crystal; system; theory; remark; ¹⁷O QCC (C_Q) [MHz]
amorphous InGaZnO4 (a-InGaZnO4); "O atom (bonded to 2 Ga and 1 Zn; 2.88 Å from the defect) at an O vacancy (charge +2; the missing O was bonded to 3 In and 1 Ga; nearest metals In at 2.2 Å, Ga at 2.4 Å, In at 2.4 Å, In at 2.6 Å and Ga at 3.4 Å)"; HSE06 on r2SCAN geometries; "such values missed their lab check; a learned potential made the glass"; 5.67